Compound	System	Functional	Remark	Quadrupole coupling C_Q of ¹⁷O [MHz]
amorphous InGaZnO4	O atom (bonded to 2 In, 1 Ga and 1 Zn at 1.96 to 2.23 Å), defect-free, quenched sample 2	r2SCAN with semicore states	such values missed their lab check; a learned potential made the glass	2.19